Calculations on GdNi5Pb [P6_3/mmc] with PBE+U yield a maximum atom-resolved spin moment of 6.920 Bohr magnetons.